{"compound": "ordered TaW₁.₅Mo₁.₅", "space_group": "Pmm2, No. 25", "system": "Ti replacing Mo (next to 4 Mo, 2 Ta and 2 W), 1 in 12", "method": "r2SCAN meta-GGA", "ΔE_sub [eV]": -0.13}
{"compound": "Mg11MnB4N12", "space_group": "Amm2", "system": "far pair", "method": "DFT (PBEsol)", "remark": "doubtful: the cell, or its vacuum, may be too small for this result", "pair interaction energy (negative = attractive) [eV]": 0.065}
{"compound": "Sc4CoCu3", "space_group": "P4/mmm", "system": "(110) surface, 6.7 Å film", "method": "DFT (PBEsol)", "electronic density of states near the Fermi level (within about 0.2 eV) [states/eV per atom]": 0.918, "maximum atom-resolved spin moment [Bohr magnetons]": 0.000}
{"compound": "PtIn2", "space_group": "Fm-3m", "system": "Pb substituting for In, 1 in 16", "method": "r2SCAN meta-GGA", "a-axis length [Å]": 6.425, "average distance from the dopant site to its 4 nearest neighbors [Å]": 2.818, "change in average atomic volume [%]": 0.996}
{"compound": "Cr₃Al", "space_group": "Pm3̄n, No. 223", "method": "DFT (PBEsol)", "electronic density of states near the Fermi level (within about 0.4 eV) [states/eV per atom]": 0.649}
{"compound": "wolframite-type MgMoO₄ (1 1 0) surface", "system": "10.9 Å film", "method": "DFT (PBEsol)", "valence band maximum below the vacuum level [eV]": 7.41}
{"compound": "ScAg2Sb", "space_group": "P4/mmm", "system": "neutral Sb vacancy, 32-atom cell", "method": "DFT (PBEsol)", "electronic density of states near the Fermi level (within about 0.4 eV) [states/eV per atom]": 0.459}
{"compound": "NaTePO5", "space_group": "P-1", "system": "S substituting for O (site 5 of 5), 1 in 20", "method": "r2SCAN meta-GGA", "ΔE_sub [eV]": 3.59}
{"compound": "CuNiCo₆Al₄", "space_group": "I4/mmm, No. 139", "method": "DFT (PBEsol)", "VRH Poisson's ratio": 0.275, "v_L (polycrystal) [km/s]": 6.813, "aggregate shear-wave velocity V_S [km/s]": 3.793, "Debye temperature from elastic constants [K]": 564.5}
{"compound": "Sr₂MgRh₄As₃", "space_group": "C222, No. 21", "method": "HSE06 hybrid DFT", "electronic density of states near the Fermi level (within about 0.4 eV) [states/eV per atom]": 0.412}
{"compound": "ordered Ti₂Ge₀.₅Si₀.₅", "space_group": "P4/mcc, No. 124", "method": "DFT (PBEsol)", "K_0 [GPa]": 144}
{"compound": "Hf₂Ni₃", "space_group": "Cmce, No. 64", "method": "PET-OMat-S (machine-learned potential)", "Debye temperature from elastic constants [K]": 266.9}